DFT results

rhombohedral CuGePS in R3m, #160
functional: PBEsol
bulk modulus: 88 GPa

orthorhombic TiMo5 in Cmmm, #65
functional: HSE06
bulk modulus: 259 GPa

orthorhombic VNiSi in Pnma, #62
functional: PBEsol
bulk modulus: 215 GPa

PNO in Cc
functional: HSE06
bulk modulus: 55 GPa
measured: PNO (cristobalite-type, I-42d): bulk modulus = 83 GPa (298 K, nonhydrostatic compression, Birch-Murnaghan fit spanning a subtle transition at 12-20 GPa, synchrotron X-ray diffraction)

orthorhombic ordered In0.8Al0.2As0.4Sb0.6 in Imm2, #44
functional: SOGGA
bulk modulus: 51 GPa

W5Mn3 in I4/mmm, on the lattice of Fe5Mn3
functional: PBEsol
bulk modulus: 793 GPa

Y2Fe2CGe2 in C2/m
functional: MACE-MPA-0 (machine-learned potential)
bulk modulus: 105 GPa

tetragonal MoBO4 in I-4, #82
functional: PET-OMat-S (machine-learned potential)
remark: doubtful: it relaxed to a cell whose proportions differ from the given one's by over 8%
bulk modulus: 18 GPa

orthorhombic ordered YSc0.5Ga0.5N2 in Cmmm, #65
functional: r²SCAN
bulk modulus: 173 GPa

rhombohedral ordered Mg0.75Zn0.25S0.25Te0.75 in R3m, #160
functional: PBEsol
bulk modulus: 43 GPa

1T-Lu2CCl2 in P-3m1, #164
functional: r2SCAN+D3(BJ)
bulk modulus: 46 GPa

rhombohedral BiInCl6 in R-3, #148
functional: PET-OMat-S+D3(BJ) (machine-learned potential)
bulk modulus: 28 GPa